We ran AM05 on rhombohedral BaRhF₆ (R-3m) and found that its calculated band gap is 0.00 eV.
When tetragonal FePt₃Cd₂ (P4/mmm) is calculated with HSE06, the calculated band gap is 0.00 eV.
When cinnabar-type CdTe (+1.5% shear deformation between [11-20] and [1-100]) is calculated with AM05, the calculated band gap is 0.16 eV. In experiments on unstrained CdTe (F-43m), the band gap is 1.45 eV (bulk).
We ran r²SCAN on tetragonal MgLa₂CoC (P4/mmm) (4 GPa) and found that its calculated band gap is 0.00 eV.
We ran r²SCAN on tetragonal Y₃ZnGa₂ (I4/mmm) (under biaxial strain of -1.5% in the (001) plane) and found that its calculated band gap is 0.00 eV.
When orthorhombic Ta₂Ni₃PdAu₂ (Ibam) (ordered, space group Ibam, 50% unlike pairs) is calculated with HISS, the calculated band gap is 0.00 eV.
We ran PBEsol on monoclinic Nb₈Co₄SnSb₃ (Cm) (under biaxial strain of -1.2% in the (100) plane) and found that its calculated band gap is 0.00 eV.
We ran HSE06 on triclinic PbTaNbO₆ (P-1) (ordered, space group P-1, 67% unlike pairs) and found that its calculated band gap is 3.97 eV.